Simulation summary

La2YF3At6 (Cm) was studied in HSE06+D3(BJ) (remark: doubtful), where its average electron effective mass equals 0.48 mₑ.

CdZn3S3Se (R3m) was studied in LDA, where its average electron effective mass equals 0.13 mₑ.

In3Ga2AlAs6 (C222) was studied in mBEEF, where its average electron effective mass equals 0.04 mₑ.

Li2GaScO4 (P2/m) was studied in PBEsol, where its average electron effective mass equals 0.49 mₑ.

Within r²SCAN+D3(BJ), SrSiAs2 (I-42d) is found to have an average electron effective mass of 0.39 mₑ.

Within PBEsol, Cd2I3Cl3 (C2) is found to have an average electron effective mass of 1.17 mₑ.

CsNaS2 (Imm2) was studied in GAM, where its average electron effective mass equals 0.61 mₑ.

Within r²SCAN+D4, RbKBaSrI6 (R3) is found to have an average electron effective mass of 0.36 mₑ.

K2BaW2O8 (R-3m) was studied in PBEsol, where its average electron effective mass equals 0.50 mₑ.

Na2CaSnCl6 (R3) was studied in r²SCAN, where its average electron effective mass equals 1.53 mₑ.

Within HSE06, In3BAl2Sb6 (Pmm2) is found to have an average electron effective mass of 0.07 mₑ.

Within AK13, KLiGeF6 (P312) is found to have an average electron effective mass of 2.23 mₑ.

Within r²SCAN, Sr4SSe3 (P4/mmm) (remark: doubtful) is found to have an average electron effective mass of 0.40 mₑ.

ScAsSe3 (P21/m) was studied in r²SCAN (remark: doubtful), where its average electron effective mass equals 0.20 mₑ.

Within r²SCAN, Ga2Al2TeSe5 (P1) is found to have an average electron effective mass of 0.31 mₑ.

Within rMS-RPBEl, K2HgTe (Fm-3m) is found to have an average electron effective mass of 0.38 mₑ.

CdSiBr6 (R-3) was studied in r²SCAN, where its average electron effective mass equals 0.35 mₑ.

Within r²SCAN, SrPbSO6 (P312) is found to have an average electron effective mass of 0.45 mₑ.

Within r²SCAN, Cs3KRb2Au3Cl3 (Cm) is found to have an average electron effective mass of 0.46 mₑ.

Within r²SCAN, CsPH2 (Imm2) is found to have an average electron effective mass of 0.63 mₑ.

Pd3PtAg2S6 (P-3m1) was studied in r²SCAN (remark: doubtful), where its average electron effective mass equals 0.27 mₑ.

Within HSE06, In3AlAs3Sb (Pmm2) is found to have an average electron effective mass of 0.05 mₑ.

AuGaSe2 (P42/m) was studied in PBEsol, where its average electron effective mass equals 0.66 mₑ.

Within HSE06+D3(BJ), Sb2SeS3 (Cm) is found to have an average electron effective mass of 0.24 mₑ.

Within LMBJ, SrCa2O3 (Immm) is found to have an average electron effective mass of 0.80 mₑ.

Within r²SCAN+rVV10, CaZn4Se5 (I-4m2) is found to have an average electron effective mass of 0.16 mₑ.

Within HSE06, Ga2Hf2O7 (C2/m) is found to have an average electron effective mass of 0.43 mₑ.

LuGeNO2 (Imma) was studied in PBEsol, where its average electron effective mass equals 0.78 mₑ.

Sn3GeRuP4 (P1) was studied in r²SCAN (remark: doubtful), where its average electron effective mass equals 0.23 mₑ.

Mg2SiTe2Se2 (Fmm2) was studied in r²SCAN, where its average electron effective mass equals 0.67 mₑ.

Within vdW-DF-cx, LuIn2AuO6 (P-1) is found to have an average electron effective mass of 0.91 mₑ.

SrMgZn2H4F4 (Cmmm) was studied in PBEsol, where its average electron effective mass equals 0.40 mₑ.